With WC, we obtain for WS2 [Fd-3m] a mean density of states in a window of roughly ±0.4 eV centred on EF of 0.473 states/eV per atom.
With PBE+D3(BJ), we obtain for SSe6TeZr4 [P3m1] (ε_biax = +0.5% in the (0001) plane) a mean density of states in a window of roughly ±0.4 eV centred on EF of 0.171 states/eV per atom, a strain energy Es of 0.473 meV atom⁻¹ and a mean in-plane stress σ∥ (positive = tensile) of 0.581 GPa.